First-principles data

Task: estimate the r2SCAN+rVV10 result for Y-substituted wurtzite AlN (25% of all cation sites) with substitution limited to every second c-plane cation layer (unstressed, Al36Y12N48 simulation cell, collective (uniform) polarization switching through a layered hexagonal intermediate structure).
Answer: P_s = ΔP/2 along the c axis 116.9 μC cm⁻², average anion displacement during polarization switching, measured against the cations 1.200 Å and effective charge of an anion over its travel -2.94 e

Task: estimate the r²SCAN result for Y-doped wurtzite AlN (16.7% of cations replaced), dopants in full columns along [0001] (unstressed, Al40Y8N48 simulation cell, collective (uniform) polarization switching through a layered hexagonal intermediate structure).
Answer: P_s = ΔP/2 along the c axis 118.4 μC cm⁻²